First-principles data

Formula  Case  Theory  Remark  raw formation energy of an added O atom with respect to O2 at 0 K [eV]
(111)-oriented polar orthorhombic Hf0.5Zr0.5O2 (space group Pca2_1) between short-circuited (0001)-oriented ruthenium electrodes  6 cation planes thick, ordered alloy, hcp Ru strained to fit the film, abrupt single-domain model, polarization counted from cubic fluorite, polarized from bottom to top, with one added O atom just above cation plane 4 from the bottom (by its place in the cubic fluorite), one per 45 Å², neutral cell  PBEsol with a finer k-mesh on r2SCAN+rVV10 geometries  not checked against measurements; the added atom left the layer that it was put in  -3.03